Crystal & Symmetry & Theory & Result \\
\hline
double perovskite MoNiBa₂O₆ & - & hybrid DFT (HSE06) & calculated E_gap 3.65 eV \\
KCaPrBr6 & P-31c & r²SCAN+rVV10 & formation enthalpy -2.15 eV per atom \\